DFT results

[DD-r²SCAN + one-dimensional multiphonon theory with HSE06 coupling] monoclinic hafnia (space group P21/c, no. 14), C incorporated on the O sublattice adjacent to a H interstitial, O site with Hf coordination number 3 and average bond distance 2.08 Å, supercell moment 0 μB for charge +1, 1 μB for charge 0 (remark: it has rearranged away from the named sites; a lower electronic state was found; one charge is never the lowest (negative U); the carrier changes its orbital on the way; one vibration describes it poorly; from an extrapolated curve; other routes probably dominate; near or past the s-wave limit, so it only shows fast capture; such values missed their lab check badly, and real capture can be far faster): electron capture cross-section σ_n at 300 K via direct multiphonon emission, defect charge q = +1 before capture = 2.1e-13 cm²
[r2SCAN meta-GGA] 4H-silicon carbide (space group P63mc, no. 186), N incorporated on the C sublattice adjacent to an O interstitial, 4H polytype, charge +1, Cs symmetry, atom: the defect's O, with 1 C and 1 Si as neighbours: bond angle θ(C-O-Si) = 132 degrees
[one-shot HSE06 on r²SCAN+rVV10 orbitals and geometries] unsupported 6-cation-layer Hf0.5Zr0.5O2 (001) slab cleaved from the tetragonal P42/nmc phase, 3.6 x 3.6 x 5.2 Å reference cell for hkl, interleaved Hf and Zr planes, top and bottom surfaces each with 2 H2O adsorbed per 26 Å² cell (remark: not checked against measurements): energy of the uncleaved crystal above the bulk monoclinic phase (space group P21/c) = 125.5 meV per cation
[r²SCAN+rVV10//rev-vdW-DF2] Mo((CH3)3CN)2 adsorbed on Si-terminated hexagonal MoSi2(10-11) (remark: the same calculation in rev-vdW-DF2 missed its lab check): formation energy ΔE_f with respect to solid molybdenum and gaseous CH4, NH3 and H2 = 4.84 eV
[rev-vdW-DF2//r²SCAN+rVV10] a-AlF3, reaction Al* + 3 F* + 3 H2(g) → Al vacancy + AlH3(g) + 3 HF(g) at a top Al atom (originally bonded to 5 F), periodic surface cell, 1.39 nm² in area (remark: r2SCAN+rVV10 missed its lab check on which materials etch; one site of one small amorphous model): ΔE_overall per atom removed = 8.79 eV
[RPBE on rescaled r²SCAN geometries] nickel monoaluminide (space group Pm-3m, no. 221), free-standing wire, 0.46 nm across and running along [100],, 4-atom Al2Ni2 repeat unit, axial transport at 300 K (remark: not checked against measurements; the relaxation wasn't fully converged; its moments gain little, and may vanish with more k-points): ballistic conductance at -0.2 eV relative to the Fermi level = 2.27 G₀, ballistic conductance at -0.1 eV relative to the Fermi level = 3.24 G₀, ballistic conductance at +0.1 eV relative to the Fermi level = 4.70 G₀, ballistic conductance at +0.2 eV relative to the Fermi level = 4.88 G₀
[RPBE ΔSCF on r²SCAN+rVV10 geometries] bare W(110), F atom (bonded to Hf) of intact adsorbed HfF4, coverage 0.88 per nm² (remark: its lab check passed, but had no case like this): BE(F 1s) relative to the Fermi edge with single-line experimental calibration = 684.57 eV
[PBE0-D3(BJ)] gas-phase reaction TiCp2(NEt2)2 → TiCp2(NEt2) + NEt2: Ti-L bond length in the reactant (L = leaving ligand, bound through N) = 1.980 Å, summed Wiberg-Mayer bond order to the departing ligand = 0.93, relaxed force constant (1/compliance constant) of the scissile bond = 202 N/m, q_Bader(leaving ligand) in the reactant = -0.50 e, electronic bond dissociation energy without fragment relaxation = 261 kJ mol⁻¹